First-principles data

We ran hybrid DFT (HSE06) on the Zr_Si–Hf_Si pair in α-quartz silica and found that its binding energy (positive if they attract) (Hf_Si(0) + Zr_Si(0) + h⁺ → Hf_Si–Zr_Si(+1)) is 0.41 eV, its binding energy (positive if they attract) (Hf_Si(0) + Zr_Si(0) → Hf_Si–Zr_Si(0)) is -0.26 eV and its binding energy (positive if they attract) (Hf_Si(0) + Zr_Si(-1) → Hf_Si–Zr_Si(-1)) is 0.24 eV. We ran hybrid DFT (HSE06) on the H_i–V_Hf pair in monoclinic hafnium oxide in #14 (remark: the host may rearrange around v_Hf–H_i(0); the host may rearrange around v_Hf(0)) and found that its binding energy (positive if they attract) (between neutral defects) is 5.16 eV. We ran hybrid DFT (HSE06) on the P_Si–C_Si pair in 4H-silicon carbide and found that its binding energy (positive if they attract) (C_Si(0) + P_Si(+1) → C_Si–P_Si(+1)) is -0.01 eV and its binding energy (positive if they attract) (C_Si(0) + P_Si(+1) + 2 e⁻ → C_Si–P_Si(-1)) is 0.33 eV. We ran hybrid DFT (HSE06) on the Ti_Hf–Ga_Hf pair in ordered Hf0.5Zr0.5O2 in #7 (chemically ordered alloy) (remark: the host may rearrange around Ga_Hf–Ti_Hf(+2); the host may rearrange around Ga_Hf(+1)) and found that its binding energy (positive if they attract) (Ga_Hf(+1) + Ti_Hf(+1) → Ga_Hf–Ti_Hf(+2)) is 0.23 eV.